Relaxed structures from a DFT study of these cases:
- an O vacancy with added NH near the interface of orthorhombic HfO2(100) on amorphous SiO2
- an O vacancy near the interface of orthorhombic HfO2(100) on amorphous SiO2

They can include metastable forms and reference structures, such as a clean host or a free molecule. Learned potentials proposed many of the starting structures, and made any amorphous part.

A periodic cell (HHf50NO173Si37, charge +6), relaxed in r2SCAN:
262
Lattice="11.2608 0 0 0.0512 11.2991 0 0 0 25.829" pbc="T T T"
O 6.681 1.103 0.097
O 2.814 6.045 0.155
O 4.872 7.689 0.195
O 9.245 1.914 0.275
O 0.255 6.76 0.333
O 7.184 8.852 0.267
O 4.822 4.141 0.405
O 2.417 10.942 0.373
Hf 1.041 4.941 0.806
Hf 2.412 1.847 0.876
Hf 9.052 4.118 0.87
Hf 3.508 9.312 1.03
Hf 11.228 8.606 1.12
Hf 4.594 5.896 1.196
Hf 6.784 10.714 1.189
Hf 5.883 2.795 1.29
Hf 10.424 0.626 1.367
Hf 8.174 7.408 1.377
O 8.739 10.699 1.736
O 4.223 1.603 1.763
O 10.844 3.721 1.8
O 6.512 6.207 1.862
O 1.815 8.446 1.897
O 0.939 1.121 2.424
O 2.025 3.431 2.393
O 7.672 3.35 2.377
O 5.351 10.093 2.412
O 9.892 7.929 2.532
O 8.841 5.614 2.572
O 11.005 10.21 2.646
O 6.486 1.046 2.683
O 3.288 5.615 2.659
O 4.134 7.952 2.667
O 5.307 3.95 3.047
O 0.731 6.121 2.97
O 7.481 8.604 3.037
O 3.024 10.702 3.022
O 9.772 1.635 3.095
Hf 4.61 0.537 3.534
Hf 0.269 2.866 3.52
Hf 2.381 7.31 3.54
Hf 7.014 5.111 3.567
Hf 9.223 9.69 3.632
Hf 7.931 1.839 3.93
Hf 3.422 4.069 3.924
Hf 10.257 6.307 3.948
Hf 5.619 8.585 3.929
Hf 1.266 10.863 3.915
O 3.476 1.965 4.452
O 10.304 4.24 4.504
O 5.812 6.511 4.498
O 1.279 8.775 4.533
O 8.059 11.079 4.516
O 0.522 1.315 5.006
O 7.292 3.582 5.03
O 9.532 8.11 5.043
O 5.04 10.35 5.036
O 2.748 5.829 5.092
O 1.663 3.569 5.18
O 8.423 5.84 5.226
O 10.655 10.373 5.219
O 6.136 1.333 5.268
O 3.96 8.073 5.336
O 9.124 2.044 5.748
O 4.653 4.26 5.715
O 0.15 6.54 5.747
O 6.918 8.825 5.733
O 2.443 11.056 5.744
Hf 2.319 1.818 6.177
Hf 9.096 4.09 6.191
Hf 4.583 6.302 6.184
Hf 0.056 8.636 6.177
Hf 6.829 10.888 6.187
Hf 10.348 0.661 6.507
Hf 1.366 5.137 6.543
Hf 8.096 7.433 6.527
Hf 5.886 2.902 6.556
Hf 3.651 9.678 6.585
O 8.639 10.837 7.147
O 4.126 1.808 7.196
O 10.891 4.002 7.172
O 6.384 6.285 7.177
O 1.872 8.58 7.194
O 0.839 1.177 7.588
O 7.634 3.489 7.697
O 3.138 5.686 7.66
O 9.846 7.985 7.656
O 5.422 10.252 7.693
O 11.016 10.197 7.795
O 6.524 1.216 7.907
O 2.012 3.408 7.854
O 8.771 5.703 7.878
O 4.229 8.034 8.034
O 9.758 1.776 8.417
O 5.306 4.019 8.412
O 0.756 6.266 8.383
O 7.496 8.568 8.428
O 3.085 10.84 8.383
Hf 4.738 0.703 8.844
Hf 0.208 2.903 8.821
Hf 6.96 5.239 8.838
Hf 2.416 7.434 8.77
Hf 9.166 9.79 8.776
Hf 10.158 6.474 9.135
Hf 1.22 10.892 9.056
Hf 7.92 1.965 9.228
Hf 3.47 4.061 9.165
Hf 5.69 8.765 9.279
O 5.773 6.662 9.829
O 3.572 2.007 9.936
O 10.48 4.442 9.919
O 1.363 8.795 9.886
O 8.159 11.245 9.907
O 0.616 1.298 10.127
O 2.838 5.862 10.213
O 9.569 8.224 10.262
O 10.651 10.432 10.305
O 7.383 3.765 10.397
O 5.07 10.535 10.352
O 1.673 3.556 10.484
O 8.472 5.998 10.494
O 6.212 1.555 10.583
O 3.997 8.231 10.931
O 4.648 4.306 11.032
O 2.232 10.97 11.021
O 9.238 2.263 11.102
O 0.127 6.692 11.11
O 6.938 9.017 11.074
Hf 11.225 8.755 11.321
Hf 2.24 1.663 11.411
Hf 9.149 4.256 11.44
Hf 4.561 6.324 11.398
Hf 1.315 5.218 11.535
Hf 6.858 11.078 11.623
Hf 10.112 0.544 11.667
Hf 8.05 7.593 11.796
Hf 6.042 3.102 12.003
Hf 3.669 9.948 11.955
O 6.438 6.13 12.291
O 8.583 11.135 12.548
O 11 4.21 12.629
O 0.387 1.599 12.66
O 3.571 0.876 12.833
O 2.568 6.222 12.801
O 9.776 8.12 12.856
O 11.015 10.225 12.895
O 6.19 1.335 13.072
O 5.314 10.383 13.137
O 2.045 3.454 13.174
O 7.764 3.691 13.199
O 8.931 5.766 13.176
Si 0.448 2.99 13.451
O 4.67 3.442 13.486
H 9.604 6.402 13.477
O 2.545 9.382 13.509
O 7.251 8.016 13.674
Si 4.914 0.588 13.769
Si 6.296 6.779 13.822
O 4.686 7.008 13.771
Si 10.276 9.224 13.969
Si 3.321 3.568 14.311
Si 8.077 4.823 14.335
Si 3.243 6.447 14.282
O 0.337 8.454 14.602
O 6.745 5.604 14.833
O 11.205 2.913 14.926
N 11.278 6.261 14.928
Si 1.897 8.911 14.909
O 3.21 5.027 15.003
O 9.219 9.52 15.122
O 2.597 7.493 15.281
O 4.772 0.797 15.36
O 2.874 2.456 15.377
O 9.09 4.812 15.569
O 0.746 5.85 15.623
O 0.256 0.423 15.897
Si 10.991 1.908 16.205
O 1.885 9.801 16.232
Si 4.077 1.928 16.363
O 9.586 7.255 16.411
O 9.408 1.825 16.462
O 4.974 3.284 16.525
Si 9.279 8.884 16.652
Si 9.418 5.716 16.931
Si 0.652 10.559 16.999
O 10.627 9.57 17.235
O 7.405 3.22 17.263
O 0.52 2.636 17.4
O 10.816 5.076 17.423
O 7.897 9.052 17.471
O 3.597 1.451 17.815
Si 8.571 2.25 17.793
Si 5.945 3.674 17.786
O 8.442 5.586 18.125
O 5.964 5.228 18.269
Si 11.037 3.719 18.35
O 1.068 11.225 18.391
O 7.966 0.961 18.523
O 9.603 3.079 18.746
Si 7.092 8.912 18.946
O 5.52 2.717 18.998
Si 7.22 5.846 19.143
O 5.464 8.996 19.116
Si 4.192 1.845 19.314
O 7.362 7.409 19.431
O 0.695 4.112 19.564
O 1.171 6.784 19.649
O 10.093 11.288 19.721
Si 0.371 10.884 19.84
Si 8.46 0.159 19.853
O 7.767 10.027 19.887
O 4.637 0.497 20.04
O 0.503 9.295 19.952
O 3.253 2.679 20.346
O 3.035 8.61 20.256
O 7.463 5.051 20.502
Si 1.151 5.369 20.451
Si 1.493 8.153 20.48
Si 4.632 8.704 20.518
O 0.996 0.386 21.048
O 2.653 5.14 20.955
O 8.142 1.039 21.144
O 5.095 4.312 21.154
O 5.15 7.366 21.285
Si 3.576 3.909 21.396
Si 4.68 0.125 21.626
O 4.974 9.842 21.615
O 0.148 5.476 21.712
Si 6.55 4.588 21.762
O 1.048 7.915 22.027
O 3.285 0.462 22.318
O 7.19 3.241 22.343
O 5.834 0.95 22.391
Si 7.29 1.639 22.352
Si 1.702 0.644 22.469
Si 0.39 6.643 22.805
O 6.399 5.744 22.887
Si 5.398 7.02 22.853
O 3.405 3.671 22.995
O 1.399 2.124 23.064
O 4 6.75 23.615
O 10.283 6.832 23.638
O 1.246 10.881 23.603
O 8.109 1.331 23.729
O 6.119 8.231 23.693
O 1.518 6.238 23.881
Si 2.513 2.83 24.039
Si 2.746 6.988 24.624
O 3.314 1.735 24.911
Si 7.896 1.917 25.186
Si 10.079 6.463 25.207
O 2.549 8.507 25.167
Si 5.827 8.703 25.184
Si 1.132 11.086 25.177
O 1.858 3.571 25.399
O 10.581 4.787 25.413
O 7.402 3.422 25.555
O 5.16 10.128 25.599
O 0.579 1.258 25.718
O 8.554 5.911 25.796
O 9.593 8.015 25.818
O 11.131 10.268 25.826

A periodic cell (HHf50NO173Si37, charge +4, net moment 2 μB), relaxed in r2SCAN:
262
Lattice="11.2608 0 0 0.0512 11.2991 0 0 0 25.829" pbc="T T T"
O 11.129 10.261 0.002
O 6.67 1.109 0.121
O 2.829 6.038 0.155
O 4.892 7.68 0.22
O 9.236 1.926 0.301
O 0.274 6.768 0.326
O 7.193 8.861 0.274
O 4.813 4.142 0.414
O 2.411 10.931 0.376
Hf 1.049 4.947 0.834
Hf 2.398 1.847 0.894
Hf 9.047 4.129 0.9
Hf 3.506 9.3 1.033
Hf 11.216 8.604 1.136
Hf 4.588 5.889 1.229
Hf 6.771 10.715 1.211
Hf 5.866 2.8 1.316
Hf 10.413 0.625 1.386
Hf 8.167 7.406 1.38
O 8.728 10.705 1.742
O 4.207 1.607 1.78
O 10.84 3.722 1.813
O 6.515 6.2 1.864
O 1.81 8.441 1.885
O 0.924 1.117 2.434
O 7.657 3.349 2.398
O 2.007 3.424 2.405
O 5.327 10.087 2.415
O 9.873 7.929 2.535
O 8.832 5.612 2.574
O 6.463 1.045 2.699
O 3.244 5.608 2.657
O 4.117 7.941 2.678
O 10.988 10.207 2.655
O 5.284 3.976 3.045
O 0.709 6.13 2.963
O 7.462 8.608 3.034
O 3.005 10.703 3.034
O 9.756 1.634 3.103
Hf 0.249 2.864 3.545
Hf 4.588 0.534 3.559
Hf 7.004 5.115 3.59
Hf 2.364 7.312 3.556
Hf 9.206 9.688 3.654
Hf 3.399 4.072 3.946
Hf 5.604 8.584 3.949
Hf 1.249 10.861 3.937
Hf 7.911 1.836 3.954
Hf 10.241 6.308 3.964
O 3.457 1.969 4.458
O 10.281 4.242 4.504
O 5.787 6.511 4.496
O 1.255 8.774 4.53
O 8.035 11.076 4.518
O 0.501 1.312 5.015
O 7.264 3.582 5.037
O 9.51 8.107 5.042
O 5.017 10.347 5.043
O 2.721 5.829 5.094
O 1.648 3.565 5.195
O 8.406 5.839 5.224
O 10.64 10.37 5.23
O 6.118 1.331 5.277
O 3.945 8.07 5.351
O 9.106 2.044 5.749
O 4.628 4.264 5.711
O 0.136 6.541 5.735
O 6.898 8.827 5.728
O 2.426 11.056 5.749
Hf 2.296 1.815 6.207
Hf 9.067 4.091 6.214
Hf 4.556 6.299 6.213
Hf 11.293 8.636 6.202
Hf 6.803 10.889 6.213
Hf 10.328 0.662 6.534
Hf 8.068 7.431 6.549
Hf 5.849 2.903 6.583
Hf 1.339 5.14 6.565
Hf 3.625 9.673 6.615
O 10.875 3.987 7.149
O 8.625 10.832 7.137
O 4.1 1.798 7.191
O 6.362 6.278 7.163
O 1.851 8.58 7.192
O 0.821 1.18 7.599
O 9.821 7.976 7.646
O 7.607 3.473 7.692
O 3.106 5.693 7.668
O 5.394 10.25 7.697
O 10.998 10.196 7.805
O 6.486 1.215 7.908
O 1.973 3.421 7.895
O 8.731 5.706 7.872
O 4.191 8.04 8.062
O 0.717 6.282 8.345
O 9.739 1.76 8.408
O 5.254 4.032 8.397
O 7.47 8.573 8.408
O 3.058 10.851 8.386
Hf 2.371 7.43 8.804
Hf 9.135 9.778 8.789
Hf 4.715 0.704 8.877
Hf 0.17 2.925 8.857
Hf 6.935 5.225 8.856
Hf 1.199 10.903 9.084
Hf 7.9 1.944 9.245
Hf 3.417 4.083 9.225
Hf 10.134 6.452 9.159
Hf 5.672 8.768 9.311
O 10.331 4.41 9.807
O 5.799 6.677 9.799
O 3.535 2.03 9.926
O 1.351 8.826 9.892
O 8.066 11.207 9.853
O 0.594 1.327 10.143
O 2.8 5.894 10.245
O 9.552 8.205 10.243
O 10.613 10.441 10.305
O 7.336 3.739 10.374
O 5.048 10.534 10.352
O 8.408 5.994 10.526
O 6.172 1.54 10.593
O 1.658 3.628 10.598
O 4.015 8.251 10.934
O 4.68 4.308 10.996
O 0.15 6.671 11.024
O 2.221 10.998 11.017
O 9.179 2.211 11.069
O 6.934 9.003 11.094
Hf 11.178 8.742 11.33
Hf 2.226 1.695 11.44
Hf 9.109 4.224 11.423
Hf 4.554 6.318 11.355
Hf 6.841 11.058 11.628
Hf 10.155 0.552 11.693
Hf 1.344 5.314 11.798
Hf 8.031 7.581 11.888
Hf 6.01 3.085 12.03
Hf 3.611 9.936 12.001
O 6.279 6.255 12.44
O 10.911 3.997 12.46
O 8.578 11.159 12.51
O 0.464 1.543 12.693
O 3.548 0.846 12.841
O 3.006 6.183 12.843
O 9.733 8.223 12.822
O 11.009 10.256 12.863
O 6.174 1.314 13.09
O 9.005 5.759 13.134
O 5.291 10.364 13.136
O 7.718 3.729 13.169
O 1.962 3.528 13.282
O 4.576 3.376 13.443
H 9.917 6.073 13.414
Si 0.387 2.961 13.461
O 2.512 9.321 13.529
N 0.426 6.101 13.648
Si 4.893 0.567 13.775
O 7.31 8.042 13.753
Si 6.285 6.871 14.008
Si 10.245 9.292 13.978
Si 8.136 4.849 14.313
Si 3.288 3.592 14.363
O 4.782 7.216 14.394
Si 3.347 6.465 14.462
O 0.248 8.605 14.681
O 0.494 5.601 14.76
O 11.009 2.784 14.867
O 6.831 5.617 14.868
Si 1.817 8.856 14.945
O 3.333 5.007 15.112
O 9.168 9.632 15.108
O 2.429 7.419 15.315
O 4.749 0.754 15.367
O 2.865 2.439 15.4
O 9.149 4.781 15.528
O 0.309 0.397 15.886
Si 10.975 1.852 16.203
O 9.552 7.322 16.341
O 1.917 9.763 16.272
Si 4.077 1.903 16.361
O 5.024 3.224 16.492
O 9.422 1.672 16.564
Si 9.267 8.918 16.606
Si 9.558 5.771 16.811
Si 0.667 10.528 16.992
O 10.598 9.607 17.247
O 0.537 2.654 17.327
O 7.448 3.181 17.262
O 10.932 5.141 17.354
O 7.88 9.122 17.437
Si 5.989 3.66 17.739
O 3.613 1.454 17.831
Si 8.618 2.252 17.847
O 8.544 5.597 18.012
O 6.032 5.226 18.17
Si 11.096 3.792 18.254
O 1.082 11.218 18.385
O 7.962 1.031 18.654
O 9.674 3.136 18.712
Si 7.123 8.919 18.907
O 5.522 2.766 18.99
Si 7.318 5.84 19.008
O 5.497 9.024 19.129
Si 4.218 1.87 19.314
O 7.384 7.4 19.346
O 0.758 4.142 19.497
O 10.07 0 19.748
O 1.248 6.813 19.659
Si 0.399 10.894 19.834
Si 8.489 0.138 19.899
O 7.814 9.997 19.89
O 0.533 9.308 19.983
O 4.672 0.527 20.05
O 3.074 8.668 20.303
O 3.283 2.682 20.37
O 7.494 5.049 20.396
Si 1.191 5.378 20.417
Si 1.537 8.177 20.498
Si 4.679 8.743 20.532
O 1.028 0.401 21.045
O 2.675 5.139 20.98
O 8.185 0.937 21.247
O 5.122 4.329 21.165
O 5.173 7.397 21.298
Si 3.607 3.915 21.413
Si 4.707 0.158 21.634
O 5.046 9.882 21.628
Si 6.612 4.61 21.679
O 0.175 5.487 21.677
O 1.081 7.921 22.043
O 3.303 0.448 22.332
O 7.267 3.262 22.258
O 5.828 1.027 22.405
Si 7.312 1.66 22.361
Si 1.72 0.65 22.471
O 6.485 5.762 22.82
Si 0.424 6.631 22.793
Si 5.444 7.008 22.847
O 3.436 3.665 23.014
O 1.422 2.13 23.073
O 4.06 6.699 23.628
O 10.319 6.811 23.639
O 1.247 10.894 23.608
O 6.143 8.216 23.712
O 8.097 1.379 23.761
O 1.558 6.218 23.863
Si 2.53 2.834 24.056
Si 2.786 6.965 24.613
O 3.315 1.733 24.933
O 2.601 8.49 25.143
Si 7.882 1.935 25.223
Si 10.095 6.458 25.209
Si 5.835 8.695 25.198
Si 1.126 11.088 25.183
O 1.862 3.573 25.416
O 10.589 4.788 25.439
O 7.387 3.437 25.588
O 5.163 10.122 25.602
O 0.569 1.256 25.728
O 8.562 5.911 25.794
O 9.598 8.008 25.816

A periodic cell (HHf50NO173Si37, charge +5, net moment 1 μB), relaxed in r2SCAN:
262
Lattice="11.2608 0 0 0.0512 11.2991 0 0 0 25.829" pbc="T T T"
O 11.129 10.264 -0.002
O 6.674 1.107 0.111
O 2.823 6.039 0.155
O 4.886 7.682 0.207
O 9.238 1.921 0.289
O 0.266 6.762 0.33
O 7.19 8.855 0.271
O 4.815 4.139 0.414
O 2.412 10.933 0.37
Hf 1.046 4.941 0.815
Hf 2.406 1.845 0.882
Hf 9.05 4.123 0.886
Hf 3.506 9.3 1.022
Hf 11.222 8.603 1.126
Hf 4.591 5.892 1.214
Hf 6.776 10.713 1.198
Hf 5.874 2.796 1.306
Hf 10.418 0.624 1.374
Hf 8.171 7.405 1.377
O 8.732 10.7 1.74
O 4.215 1.603 1.773
O 10.843 3.72 1.806
O 6.514 6.2 1.864
O 1.813 8.441 1.889
O 0.93 1.117 2.428
O 7.664 3.349 2.39
O 2.017 3.425 2.402
O 5.34 10.089 2.414
O 9.883 7.927 2.533
O 8.837 5.611 2.575
O 10.995 10.207 2.649
O 6.475 1.044 2.693
O 3.268 5.61 2.663
O 4.127 7.945 2.669
O 0.721 6.125 2.97
O 7.471 8.602 3.037
O 3.014 10.701 3.03
O 9.764 1.633 3.098
O 5.295 3.96 3.051
Hf 4.597 0.534 3.546
Hf 0.26 2.862 3.53
Hf 2.373 7.31 3.547
Hf 7.008 5.112 3.58
Hf 9.214 9.687 3.641
Hf 7.921 1.836 3.941
Hf 3.41 4.069 3.938
Hf 5.611 8.583 3.937
Hf 1.256 10.86 3.924
Hf 10.25 6.305 3.955
O 3.465 1.964 4.459
O 10.293 4.238 4.503
O 5.798 6.51 4.499
O 1.265 8.771 4.532
O 8.048 11.075 4.518
O 0.511 1.311 5.009
O 7.277 3.58 5.035
O 9.521 8.106 5.041
O 5.028 10.347 5.041
O 2.733 5.828 5.098
O 1.656 3.565 5.196
O 8.415 5.837 5.228
O 10.646 10.369 5.224
O 6.127 1.329 5.276
O 3.951 8.07 5.341
O 9.115 2.042 5.749
O 4.639 4.262 5.716
O 0.141 6.536 5.746
O 6.907 8.825 5.731
O 2.433 11.053 5.748
Hf 2.304 1.812 6.194
Hf 9.082 4.087 6.199
Hf 4.57 6.3 6.2
Hf 0.041 8.632 6.189
Hf 6.819 10.886 6.2
Hf 10.337 0.658 6.519
Hf 8.082 7.431 6.538
Hf 5.866 2.901 6.568
Hf 1.351 5.137 6.558
Hf 3.638 9.674 6.596
O 8.633 10.832 7.146
O 4.109 1.807 7.196
O 10.881 3.993 7.16
O 6.375 6.275 7.168
O 1.862 8.575 7.193
O 0.824 1.178 7.592
O 9.832 7.975 7.649
O 7.621 3.479 7.695
O 3.121 5.687 7.673
O 5.406 10.253 7.695
O 11.008 10.191 7.798
O 6.503 1.217 7.912
O 1.98 3.415 7.895
O 8.753 5.707 7.881
O 4.213 8.033 8.045
O 9.746 1.767 8.415
O 5.276 4.025 8.403
O 0.732 6.277 8.376
O 7.484 8.575 8.418
O 3.069 10.845 8.382
Hf 0.172 2.919 8.846
Hf 6.952 5.224 8.844
Hf 2.392 7.435 8.788
Hf 9.153 9.776 8.785
Hf 4.724 0.703 8.86
Hf 1.206 10.896 9.065
Hf 7.909 1.952 9.241
Hf 3.441 4.069 9.195
Hf 10.145 6.452 9.154
Hf 5.68 8.775 9.29
O 10.37 4.422 9.848
O 5.811 6.675 9.805
O 3.549 2.024 9.93
O 1.353 8.806 9.888
O 8.116 11.227 9.883
O 0.613 1.318 10.129
O 2.806 5.875 10.242
O 9.585 8.193 10.248
O 10.63 10.436 10.304
O 7.357 3.748 10.388
O 5.055 10.537 10.35
O 8.422 5.997 10.531
O 6.19 1.544 10.591
O 1.665 3.614 10.59
O 4.01 8.242 10.91
O 4.677 4.309 11.003
O 2.224 10.976 11.013
O 9.216 2.245 11.093
O 6.935 9.015 11.085
O 0.192 6.668 11.158
Hf 4.573 6.32 11.341
Hf 11.206 8.747 11.336
Hf 2.236 1.664 11.421
Hf 9.124 4.245 11.435
Hf 6.845 11.067 11.628
Hf 10.131 0.546 11.678
Hf 1.42 5.268 11.743
Hf 8.022 7.592 11.865
Hf 6.019 3.082 12.022
Hf 3.633 9.928 11.978
O 6.278 6.265 12.441
O 8.575 11.161 12.53
O 10.95 4.121 12.554
O 0.442 1.583 12.666
O 3.544 0.845 12.839
O 2.954 6.21 12.848
O 9.728 8.209 12.814
O 11.008 10.263 12.873
O 6.168 1.314 13.086
O 5.293 10.363 13.133
O 7.713 3.723 13.185
O 8.924 5.782 13.154
O 1.982 3.565 13.284
O 4.599 3.387 13.448
Si 0.413 2.974 13.46
H 9.717 6.236 13.508
O 2.522 9.308 13.504
O 7.319 8.054 13.746
Si 4.89 0.564 13.775
N 0.288 6.005 13.992
Si 6.291 6.889 14.004
Si 10.245 9.276 13.963
Si 8.085 4.839 14.337
Si 3.317 3.597 14.369
O 4.781 7.255 14.36
Si 3.372 6.481 14.453
O 0.268 8.495 14.572
O 11.087 2.846 14.893
O 6.791 5.626 14.884
Si 1.818 8.853 14.908
O 0.566 5.625 15.03
O 3.349 5.024 15.101
O 9.198 9.611 15.113
O 2.423 7.412 15.303
O 4.738 0.756 15.364
O 2.86 2.446 15.392
O 9.139 4.801 15.523
O 0.281 0.417 15.89
Si 10.973 1.882 16.212
O 1.871 9.77 16.218
O 9.56 7.307 16.349
Si 4.065 1.9 16.365
O 9.406 1.741 16.519
O 4.998 3.231 16.496
Si 9.265 8.905 16.618
Si 9.509 5.763 16.847
Si 0.65 10.54 16.986
O 10.603 9.593 17.238
O 7.42 3.196 17.254
O 0.521 2.655 17.363
O 10.88 5.126 17.388
O 7.877 9.105 17.438
O 3.592 1.446 17.827
Si 8.59 2.257 17.826
Si 5.961 3.662 17.751
O 8.479 5.594 18.017
O 5.986 5.223 18.198
Si 11.06 3.777 18.296
O 1.086 11.207 18.378
O 7.957 1.007 18.603
O 9.634 3.123 18.726
Si 7.109 8.921 18.913
O 5.51 2.742 18.986
Si 7.27 5.843 19.037
O 5.483 9.024 19.123
Si 4.199 1.857 19.314
O 7.366 7.403 19.36
O 0.727 4.133 19.527
O 10.065 0.005 19.72
O 1.223 6.805 19.658
Si 0.391 10.889 19.829
Si 8.482 0.145 19.875
O 7.806 10.005 19.881
O 4.651 0.512 20.046
O 0.516 9.303 19.975
O 3.058 8.657 20.287
O 3.265 2.678 20.362
O 7.476 5.05 20.414
Si 1.175 5.377 20.431
Si 1.522 8.171 20.494
Si 4.661 8.735 20.526
O 1.021 0.396 21.038
O 2.665 5.138 20.973
O 8.177 0.968 21.207
O 5.111 4.316 21.155
O 5.16 7.388 21.289
Si 3.594 3.911 21.405
Si 4.698 0.147 21.631
O 5.025 9.869 21.626
Si 6.592 4.602 21.694
O 0.163 5.487 21.69
O 1.074 7.921 22.041
O 3.297 0.452 22.33
Si 7.308 1.655 22.349
O 7.249 3.257 22.274
O 5.831 1.007 22.392
Si 1.714 0.646 22.464
O 6.456 5.755 22.831
Si 0.412 6.638 22.797
Si 5.428 7.01 22.842
O 3.428 3.666 23.006
O 1.414 2.125 23.066
O 4.041 6.713 23.622
O 10.307 6.822 23.639
O 1.244 10.889 23.601
O 8.1 1.364 23.745
O 6.137 8.217 23.702
O 1.542 6.222 23.872
Si 2.526 2.829 24.045
Si 2.773 6.969 24.613
O 3.316 1.732 24.923
O 2.582 8.493 25.149
Si 7.886 1.928 25.205
Si 10.089 6.459 25.206
Si 5.834 8.695 25.188
Si 1.128 11.087 25.175
O 1.861 3.569 25.406
O 10.585 4.786 25.425
O 7.391 3.432 25.576
O 5.164 10.121 25.598
O 0.573 1.256 25.723
O 8.559 5.91 25.795
O 9.596 8.01 25.817
